DFT results

At the r2SCAN molecular dynamics level, the recoil ejection of Cl from the surface of H-terminated Si(100)-(2×1) (one H per dimer atom) after addition of 2.5 HCl per nm² (outermost Cl coordinated to 1 Si of the surface, kicked straight out along the normal, lateral cell area 1.18 nm², 0 K) (remark: not checked against measurements) shows an estimated residual outward kinetic energy of Cl2(SiH) after escape, for a recoil energy of 4.792 eV of 0.05 eV, an estimated residual outward kinetic energy of Cl2(SiH) after escape, for a recoil energy of 5.333 eV of 0.25 eV, an estimated residual outward kinetic energy of Cl2(SiH) after escape, for a recoil energy of 5.936 eV of 0.39 eV, an estimated residual outward kinetic energy of Cl2(SiH) after escape, for a recoil energy of 6.262 eV of 0.43 eV and an estimated residual outward kinetic energy of Cl2(SiH) after escape, for a recoil energy of 6.606 eV of 0.18 eV.